compound, space group, system, functional, remark, E_form [eV]
tetragonal YGa6Al, "P4/mmm, #123", "neutral gallium vacancy (site 1 of 2), 64-atom cell, chemical potentials of the pure elements", HSE06, doubtful: it includes the strain energy of another functional's geometry, 0.69